When Ni2AlSi in Fm-3m is calculated with r2SCAN, the bulk elastic modulus is 203 GPa.